Simulation summary

Compound, Symmetry, Theory, Result
Zr2TiGa, P4/mmm, r2SCAN, mean Bader charge (Zr) 0.60 e; mean Bader charge (Ti) 0.40 e; mean Bader charge (Ga) -1.60 e
Sc6Sn2Ge, P-62m, r2SCAN, mean Bader charge (Sc) 1.28 e; mean Bader charge (Sn) -2.45 e; mean Bader charge (Ge) -2.79 e
Hf2Rh3Sn2, R3m, r2SCAN, mean Bader charge (Hf) 1.71 e; mean Bader charge (Rh) -1.23 e; mean Bader charge (Sn) 0.13 e
C14H11ErN2O11, P-1, r2SCAN+rVV10, mean Bader charge (N) -1.32 e; mean Bader charge (H) 0.45 e; mean Bader charge (Er) 2.30 e; mean Bader charge (C) 0.66 e; mean Bader charge (O) -1.26 e
V12IrPt3, Pmmm, r2SCAN, mean Bader charge (V) 0.78 e; mean Bader charge (Ir) -2.43 e; mean Bader charge (Pt) -2.31 e
Ru3Al2Si3, P-1, r2SCAN, mean Bader charge (Ru) -1.73 e; mean Bader charge (Al) 1.96 e; mean Bader charge (Si) 0.42 e
La3Pt2Si3, Cmcm, r2SCAN, mean Bader charge (La) 1.57 e; mean Bader charge (Pt) -1.58 e; mean Bader charge (Si) -0.52 e
La2Ag5Zn3, Ibam, r2SCAN, mean Bader charge (La) 1.51 e; mean Bader charge (Ag) -0.57 e; mean Bader charge (Zn) -0.06 e